Task: estimate the r2SCAN meta-GGA result for GdMn12 (Imm2).
Answer: mean Bader effective charge Q_B of Gd 1.48 e and mean Bader effective charge Q_B of Mn -0.12 e

Task: estimate the r2SCAN meta-GGA result for RhPd5 (Cmmm).
Answer: mean Bader effective charge Q_B of Rh 0.14 e and mean Bader effective charge Q_B of Pd -0.03 e

Q: What does r2SCAN meta-GGA give for Ir₂Ta (Cmmm)?
A: The average imaginary part of the interband relative permittivity (800–2500 nm) is 29.

Task: estimate the r²SCAN+rVV10 result for La₆GeSe₄ (Cmcm).
Answer: Ge 4p PDOS per atom integrated over occupied states 3.0, band center ε_4p − E_F of occupied Ge states -1.71 eV, Se 4p PDOS per atom integrated over occupied states 4.4 and band center ε_4p − E_F of occupied Se states -4.37 eV